1. zinc-blende GaP (F-43m, #216), $\mathrm{Mg_{Ga}}$-$\mathrm{Zn_{Ga}}$ pair, charge -1, spin 1/2, about Cs symmetry, nucleus: P with 3 Ga at 2.34 to 2.36 Å and 1 Zn at 2.40 Å, 3.68 Å from the atom with the most spin: r²SCAN on HSE06 geometries (remark: probably depends on the cell's size; the isotropic part lacks core polarization) isotropic ³¹P hyperfine coupling constant 96.2 MHz, axial hyperfine parameter b of phosphorus-31 (with A∥ = a + 2b) 46.2 MHz